{"compound": "Al diffusion along the Σ3 (112)[1-10] symmetric tilt grain boundary in fcc Cu", "method": "GGA-PBEsol", "remark": "the same calculation in r2SCAN missed its lab check", "segregation energy from its most stable site in bulk Cu (negative if bound) [eV]": -0.11}